With PBEsol+DMFT, we obtain for γ-MoC (P-6m2, #187) a largest lasting moment of a d shell in the paramagnet of 0.054 μB, a largest instantaneous moment of a d shell of 1.704 μB and a mass enhancement of the quasiparticles of 1.063.
Calculations on thortveitite-type Sc2Ge2O7 with GGA-PBEsol yield a volume of 12.4 Å³/atom.
Calculations on Hf2 S2 Se4 Sn1 (P3m1, #156) with vdW-DF-cx (remark: doubtful: it includes the strain energy of another functional's geometry) yield a formation energy of -1.18 eV/atom.
Calculations on Ga1 Ir2 Zn1 (P4/mmm, #123) with r²SCAN yield a density of 15.83 g/cm³, a mean distance to the nearest neighbour of 2.599 Å, a lattice constant a of 3.009 Å, a lattice constant c of 6.022 Å and a mean distance from the Ga site to its 8 nearest neighbours of 2.592 Å.
With SOGGA, we obtain for F2 Ra2 Se1 (I4/mmm, #139) a highest zone-centre vibration of the computed cell of 284.4 cm⁻¹.
With r2SCAN+D3(BJ), we obtain for Cs2 Hg1 Na2 Sb2 (R-3m, #166) a lowest optical phonon at the zone centre (negative if imaginary) of 21.34 cm⁻¹.
With rev-vdW-DF2, we obtain for Na2 S3 (Fdd2, #43) (remark: doubtful: it includes the strain energy of another functional's geometry) a formation energy of -0.78 eV/atom. Experiment gives Na2 S3 (phase not stated) a formation enthalpy of -103.4 kcal/mol, or -0.8968 eV/atom (298 K).
With LAK, we obtain for Bi3 Br1 O4 (P4/mmm, #123) a median energy of the optical transitions of 6.406 eV.